Calculations on AuPO4 in I-4 with mBEEF yield a conduction-band effective mass of 2.69 m₀.

Calculations on NaLaHfSnO6 in No. 146 with WC yield a conduction-band effective mass of 0.56 m₀.

With rMS-RPBEl, we obtain for ordered AgHgPSe2.5S1.5 in No. 1 a conduction-band effective mass of 0.23 m₀.

With r2SCAN, we obtain for CdInGaTe4 in No. 82 a conduction-band effective mass of 0.14 m₀.

Calculations on SrZrAsPO8 in No. 8 with PBEsol (remark: doubtful) yield a conduction-band effective mass of 1.32 m₀.

Calculations on K2BeGeTe4 in No. 82 with r2SCAN yield a conduction-band effective mass of 2.86 m₀.

Calculations on NaLuPoTe in No. 160 (1/1 SL) with PBEsol yield a conduction-band effective mass of 0.41 m₀.

Calculations on InScO3 in No. 155 with mBJ yield a conduction-band effective mass of 0.48 m₀.

Calculations on Rb2TeBr4I2 in I4/m with HISS yield a conduction-band effective mass of 0.52 m₀.

Calculations on Pb2SiO4 in I4/mmm with PBEsol yield a conduction-band effective mass of 0.32 m₀.

Calculations on Bi4As2Se3 in No. 164 with mTASK yield a conduction-band effective mass of 0.13 m₀.

With vdW-DF2, we obtain for Rb2LiIrI4Br2 in No. 12 a conduction-band effective mass of 0.98 m₀.

With HSE06, we obtain for Rb2KIrCl6 in No. 87 a conduction-band effective mass of 0.93 m₀.

With rMS-RPBEl, we obtain for ordered BaS0.25Se0.75 in No. 47 (remark: doubtful) a conduction-band effective mass of 0.45 m₀.

Calculations on NaAgF2 in No. 194 with r2SCAN+D4 yield a conduction-band effective mass of 0.58 m₀.

Calculations on LiHfIrGe in No. 216 with r2SCAN yield a conduction-band effective mass of 0.43 m₀.